Simulation summary

## bare Si$_{0.5}$Ge$_{0.5}$(100) slab with surface dimers buckled in a p(2 × 2) pattern, surface Si atom (bonded to 3 Ge, and to C of the adsorbate; 0.4 Å below the adsorbate-free surface's top heavy atom) beside reacted GaEt3 (split into C4H10Ga (on Ge) and C2H5 (on Si)), adsorption density 0.82 nm⁻²
r²SCAN+rVV10 results
remark: one random arrangement of the alloy; other products may be lower
Si-Ge bond length (min): 2.40 angstrom
longest Si–Ge bond length: 2.44 angstrom
Si–C(ads) bond length: 1.89 angstrom